Calculated properties

As dangling bond (backed by one As, one Ga and one In) with added OH near the interface of Al2O3 on As-terminated In0.5Ga0.5As(001), 0.9 Å into the In0.5Ga0.5As from interface 1, the upper As-terminated (001) face of In0.5Ga0.5As against Al2O3 by HISS (remark: one site in one model; shallow levels aren't counted; a lower structure may be missing; the passivant doesn't stay bonded at the defect; the defect moves or rebonds away from this site) → stable charge with the Fermi level at the VBM of In0.5Ga0.5As -1 e, stable charge with the Fermi level at the CBM of In0.5Ga0.5As -2 e